DFT (r2SCAN) predicts that Fe9LaSi4(110) [I4/mcm] has an E_vac − EF of 3.5 eV.

DFT (r2SCAN) gives Sn4CuPt2(10-17) [R-3m] an E_vac − EF of 4.4 eV.

DFT (r2SCAN) gives Ru3Ni(10-11) [P6_3/mmc] (no spin) an E_vac − EF of 4.7 eV.

DFT (LDA) gives InPd7(110) [Fm-3m] an E_vac − EF of 5.1 eV.

DFT (r2SCAN) gives AlPt2Li(210) [Fm-3m] an E_vac − EF of 4.1 eV.

DFT (r2SCAN) gives Ti4Ca2O7(110) [I4/mmm] an E_vac − EF of 3.0 eV.

DFT (r2SCAN) predicts that the (001) surface of Ti2TaN3 [Immm] has an E_vac − EF of 2.8 eV.

DFT (r2SCAN) gives the (001) surface of LaNiGe [P4/nmm] (no spin) an E_vac − EF of 2.0 eV.

DFT (r2SCAN) predicts that Al5Re3Sm4(010) [C222_1] has an E_vac − EF of 3.9 eV.

DFT (r2SCAN) gives HfMgAs2(10-10) [P-3m1] an E_vac − EF of 5.1 eV.

DFT (r2SCAN) predicts that Nb10O23(101) [C2/m] has an E_vac − EF of 4.0 eV.

DFT (r2SCAN) gives HfSc5N4(11-2) [C2/m] an E_vac − EF of 2.6 eV.

DFT (r2SCAN) predicts that ZnNi2Si(103) [P4/mmm] (no spin) has an E_vac − EF of 4.7 eV.

DFT (LDA) gives OsErHoB6(041) [Pbam] an E_vac − EF of 4.2 eV.

DFT (r2SCAN) predicts that PaSc2CsS4(0001) [P-6m2] has an E_vac − EF of 1.9 eV.

DFT (PBEsol) gives Os10Ta3Hf2Sc5(100) [I4/mmm] an E_vac − EF of 4.5 eV.